* monoclinic Sb$_{2}$PTe$_{3}$ [Cm], -1% uniaxial strain along [001]: rVV10 energy relative to the unstrained cell 0.363 meV/atom, uniaxial stress, positive in tension -0.364 GPa
* niobium metal, +1.8% shear strain between [110] and [001]: PBEsol (remark: doubtful: the k-mesh, or the interpolation on it, may be too coarse) energy relative to the unstrained cell 0.386 meV/atom, shear stress 0.372 GPa
* rhombohedral Zr$_{4}$N$_{3}$ [R3m], -1.6% biaxial strain in the (0001) plane: LDA energy relative to the unstrained cell 9.273 meV/atom, mean in-plane stress, positive in tension -7.621 GPa
* Sc2HfZr3Zn6 [I4mm], +2% biaxial strain in the (001) plane, other dimensions held: PET-OMat-S (machine-learned potential) energy relative to the unstrained cell 8.652 meV/atom, mean in-plane stress, positive in tension 3.581 GPa